Within transition-state theory on rev-vdW-DF2//r²SCAN+rVV10, RuO4 adsorbed on a full inhibitor layer of benzotriazole (bound by benzotriazole → C6H4N3* + ½ H2; 4.7 per nm²) on Cu (111), bare (1.48 nm² supercell, gas pressure 10 Pa) (remark: not checked against measurements; it binds more strongly between the inhibitors; the adsorbed precursor is ionized, so this holds only at about one per cell; with estimated vibrations) is found to have a log10 θ_mol,eq (fractional, non-reactive) at 250 °C of -6.3.

Within r2SCAN, polar orthorhombic (Pca21) Hf0.5Zr0.5O2 with Sn on 6.25% of the cation sites ((001) film at -2% biaxial strain, one quasi-random Hf15Zr15Sn2O64 cell) (remark: not checked against measurements) is found to have a mean static relative permittivity at constant strain of 21.7, an ε_zz^S (static, z along the film normal) of 23.6, a mean optical dielectric constant of 4.87, a static k value along the long a-axis at fixed strain of 18.9, a clamped static relative permittivity along b of 22.5 and a static dielectric constant along the polar c axis at fixed strain of 23.6.